{"compound": "cinnabar (HgS)", "method": "PBE+D3(BJ)", "hole conductivity effective mass (directional harmonic mean) [mₑ]": 1.058, "polycrystalline shear modulus in the Voigt-Reuss-Hill approximation [GPa]": 13.96, "Young's modulus (Voigt–Reuss–Hill average) [GPa]": 34.56, "elastic constant C11 [GPa]": 37.18, "elastic constant C12 [GPa]": 8.60, "observed": "C11 35 GPa (α (cinnabar)), C12 7.02 GPa (α (cinnabar), single crystal, constant electric field)"}